Computed values

r2SCAN meta-GGA gives the ordered Na₀.₅Li₀.₅BeP (112̄0) surface [P3̄m1] (9.1 Å film) an E_vac − E_VBM of 4.66 eV.

HSE06 hybrid DFT gives the WSb₂S (010) surface [C2/m] (4.8 Å film) an E_vac − E_VBM of 4.57 eV.